Computed values

| compound | symmetry | method | result |
|---|---|---|---|
| AlGa₆Mg₂ | Amm2, #38 | DFT-r2SCAN | per-atom electron population of the occupied Ga(4s) states 1.3; band center ε_4s − EF of occupied Ga states -5.60 eV; per-atom electron population of the occupied Ga(4p) states 2.1; band center ε_4p − EF of occupied Ga states -3.87 eV; per-atom electron population of the occupied Al(3p) states 2.1; band center ε_3p − EF of occupied Al states -4.18 eV |
| AuGa₂NiTe₄ | I4̄, #82 | r2SCAN+rVV10 | per-atom electron population of the occupied Ga(4p) states 1.9; per-atom electron population of the occupied Te(5s) states 1.7; band center ε_5s − EF of occupied Te states -12.15 eV; per-atom electron population of the occupied Te(5p) states 4.3; band center ε_5p − EF of occupied Te states -3.74 eV |